Calculations on Sn4As3 (R-3m) with DFT-r2SCAN yield an intrinsic coherence length ξ0 from r²SCAN of 950 nm, a clean-limit London penetration depth (r2SCAN) of 49 nm, a λep⟨(ħω)²⟩ with the r²SCAN functional of 94 meV² and a logarithmic average phonon frequency ω_log in r2SCAN of 11.5 meV.